Computed values

r²SCAN run on Ca5Ni3 (space group I4/mcm) finished: formation energy from the elements = 0.00 eV per atom
r²SCAN run on Ta3Nb2Ge4 (space group P21/c) finished: formation energy from the elements = -0.35 eV per atom
HSE run on ordered Ba0.5Sr0.5ZrO3 (space group P4/mmm) finished: formation energy from the elements = -3.40 eV per atom
r²SCAN run on Mg15PbB144N16 (space group R3m) finished: formation energy from the elements = -0.41 eV per atom
r²SCAN run on Sc4Fe4Ge7 (space group I4/mmm) finished: formation energy from the elements = -0.52 eV per atom
r²SCAN+rVV10 run on Th5PSe4 (space group I4/mmm) finished: formation energy from the elements = -1.75 eV per atom
r²SCAN run on ZrRhZn (space group Cmcm) finished: formation energy from the elements = -0.74 eV per atom
r²SCAN+rVV10 run on Ga2Sn2O7 (space group P21/c) finished: formation energy from the elements = -1.77 eV per atom
r²SCANh run on Li3LaAs2 (space group P-3m1) finished: formation energy from the elements = -1.22 eV per atom
r²SCAN run on ScZr2Sn (space group P4/mmm) finished: formation energy from the elements = -0.40 eV per atom
r²SCANh run on ordered Cu2Mg0.125Zn0.875SiS4 (space group Cm) finished: formation energy from the elements = -0.75 eV per atom
HSE run on Bi4Mn3ScO12 (space group C2) finished: formation energy from the elements = -1.70 eV per atom
r²SCAN run on HfVMo (space group Imma) finished: formation energy from the elements = -0.14 eV per atom
r²SCAN run on NaBiO2 (space group C2/c) finished: formation energy from the elements = -1.48 eV per atom
r²SCAN run on Rb2In4O7 (space group P-31m) finished: formation energy from the elements = -1.77 eV per atom
r²SCAN run on BaSnTeO6 (space group P312) finished: formation energy from the elements = -1.96 eV per atom
r²SCAN+D4 run on Sb2OSe2 (space group P4/nmm) finished: formation energy from the elements = -0.57 eV per atom
HSEsol run on BaMg8Cd23Se32 (space group P-42m) finished: formation energy from the elements = -0.93 eV per atom
r²SCAN+rVV10 run on Nd4Cu3Bi8 (space group P-4m2) finished: formation energy from the elements = -0.63 eV per atom
r²SCAN+rVV10 run on Cs3Ag2Hg7 (space group I4/mmm) finished: formation energy from the elements = -0.11 eV per atom
r²SCAN run on Sc30Ti6N37 (space group P1), without spin polarization finished: formation energy from the elements = -2.05 eV per atom
r²SCAN run on CoNiSi (space group Pnma) finished: formation energy from the elements = -0.41 eV per atom
r²SCAN+U run on Nd3Fe3Sc2O12 (space group Ia-3d) finished: formation energy from the elements = -3.08 eV per atom
r²SCAN run on Pd3Cd (space group I4/mmm) finished: formation energy from the elements = -0.30 eV per atom
r²SCAN+U run on Rb5V3O10 (space group P41212) finished: formation energy from the elements = -2.40 eV per atom
r²SCAN+rVV10 run on KPt2S3 (space group P-3m1) finished: formation energy from the elements = -0.79 eV per atom
GGA-PBEsol run on Hf4SiC2 (space group Cmcm) finished: formation energy from the elements = -0.86 eV per atom
r²SCAN+U run on FeTi2O2(PO4)2 (space group P21/c) finished: formation energy from the elements = -2.75 eV per atom
r²SCAN run on Ti4BN3 (space group C2/m) finished: formation energy from the elements = -1.61 eV per atom
r²SCAN+rVV10 run on OsAl15Bi8As8 (space group C2) finished: formation energy from the elements = -0.14 eV per atom
r²SCAN run on Zr10Si3Sb3H (space group P-62m), no spin finished: formation energy from the elements = -0.78 eV per atom
r²SCAN run on Mg2In2Te5 (space group P-3m1) finished: formation energy from the elements = -0.70 eV per atom